Simulation summary

- Cl GB diffusion in fcc Rh (along the Σ3(112)[1-10] STGB): GGA-PBEsol (remark: the same calculation in r2SCAN missed its lab check; may depend on the cell's width) change in diffusion activation energy from bulk to boundary (direction of lowest activation energy) -1.85 eV, activation energy in the easiest direction minus the bulk value, plus the segregation energy -2.94 eV
- grain-boundary diffusion of Si in the Σ9 (114)[1-10] symmetric tilt boundary of bcc Mo: RPBE (remark: the same calculation in r2SCAN missed its lab check; may depend on the cell's width) change in diffusion activation energy from bulk to boundary (direction of lowest activation energy) -1.82 eV, activation energy in the easiest direction minus the bulk value, plus the segregation energy -3.00 eV